First-principles data

Calculations on the V_C–Cl complex in HfC in Fm3̄m (Cl neighboring 6 Hf, incl. C vacancy formation, μ_Cl from HCl with H₂ as product, μ_C from pure C) with RPBE on rescaled r2SCAN geometries (remark: not checked against measurements) yield a solution energy without ZPE correction of 1.85 eV and an energy of dissolution (r2SCAN ZPVE included) of 1.87 eV. With HSE06, we obtain for the (Be_C–Ge_C) defect complex in diamond (C) (charge -1, spin 1/2, about C3v symmetry, nucleus: Ge with 3 C at 1.80 Å and 1 Be at 1.88 Å, part of the defect and with the most spin) (remark: the isotropic part lacks core polarization) a ⁷³Ge A-tensor principal component with the smallest absolute value of -260 MHz, an intermediate-magnitude principal value of the ⁷³Ge hyperfine tensor of -260 MHz and a germanium-73 hyperfine interaction along the principal axis of strongest coupling of -339 MHz. Calculations on the reaction Ru(CH2CHCHCH2)(PhEt)* → Ru(cyclo[C(CHCH3)CHCHCHCHCH])(CH2CHCHCH2)* + H* on Ru(10-11) (PhEt: ethylbenzene) with harmonic transition-state theory on optB88-vdW//rev-vdW-DF2 (remark: the same calculation in rev-vdW-DF2 missed its lab check on barriers; a bond is so stretched that an adsorbate may be little more than its pieces) yield a log10 of the reverse rate coefficient in s⁻¹ per surface site at 300 °C, for unit coverages of the reacting species of 2.2. Calculations on a (111)-oriented rock-salt MgO/CaO superlattice (cation planes per layer: 3/1, cell: stress-free, space group: R3̄m, axes: pseudocubic a ≤ b ≤ c, T: 0 K, single domain, constant strain) with r2SCAN+rVV10 with PBEsol's Born charges and ε∞ (remark: not checked against measurements; r2SCAN+rVV10 misses the rise in permittivity seen in real (Be,Mg)O films) yield a Tr(ε_static)/3 of 11.3, a zero-frequency relative permittivity along the layer normal of 11.3, a static κ along the a axis of 11.3, a b-axis static k value of 11.3 and a static k value in the c direction of 11.3.